Simulation summary

Within r²SCAN, Si on C's site at the C core of the Frank partial of vacancy type in CSi (P63mc, hexagonal) (polytype 4H, Burgers vector b = 1/4[0001], line sense ⟨11-20⟩, fault lying in (0001), best core structure located, defects 12.3 Å apart along the core) (remark: this method missed its lab check in Si) is found to have a defect–dislocation binding energy for q = 0, positive for attraction of 4.33 eV and a defect–dislocation binding energy for q = +1, positive for attraction of 5.13 eV.

Within HSE06 on r2SCAN geometries, interstitial Pt at the perfect 60° dislocation in Si (Fd-3m, cubic) (Burgers vector 1/2⟨110⟩, line along ⟨110⟩, glide plane (111), core structure: glide set, with a 5/7 ring and its core atoms paired along the line, one defect per 15.4 Å of line) (remark: the same calculation in r2SCAN missed its lab check) is found to have a defect–dislocation binding energy for q = 0, positive for attraction of 1.42 eV.

Interstitial Be at the Ga core of the 90° Shockley partial in AsGa (F-43m, cubic) (Burgers vector 1/6⟨112⟩, line along ⟨110⟩, glide plane (111), core structure: glide set, with the double-period reconstruction, one defect per 16.0 Å of line) was studied in HSE06 on r2SCAN geometries (remark: the same calculation in r2SCAN missed its lab check in Si), where its defect–dislocation binding energy for q = 0, positive for attraction equals 1.21 eV.

Within HSE06 on r2SCAN geometries, the Ga vacancy at the Ga core of the 30° Shockley partial in GaSb (F-43m) (Burgers vector 1/6⟨112⟩, line along ⟨110⟩, glide plane (111), core structure: glide set, with its core atoms paired along the line, one defect per 17.3 Å of line) (remark: the same calculation in r2SCAN missed its lab check in Si; an electronic state is unsure) is found to have a defect–dislocation binding energy for q = 0, positive for attraction of 1.45 eV.